First-principles data

| Formula | Symmetry | Case | Functional | Result |
|---|---|---|---|---|
| LiGdSi2N4 | I-4, #82 | - | HSE06 | calculated lowest direct bandgap 5.17 eV |
| NaZn2Ta2F15 | P2/c, #13 | - | HSE06 | calculated bandgap energy 6.67 eV |
| NdOsSi3 | I4mm, #107 | V_Nd⁰ center, Nd-rich chemical potentials | r2SCAN | energy of formation 5.10 eV |
| MgRhVO4 | Imma, #74 | - | SCAN | average volume per atom 10.8 Å^3/atom |